DFT results

## m-HfO₂ (1̄11) slab in vacuum (P21/c, 6 cation layers), bare, defects per 44 Å²: 2 Al on Hf and 1 V_O, dopant position: cation layer 2 (surface = 1)
one-shot HSE06 on r²SCAN+rVV10 orbitals and geometries results
remark: the same calculation in r2SCAN+rVV10 missed its lab check
segregation energy E_seg relative to the slab centre (negative = favourable): -0.296 eV per Al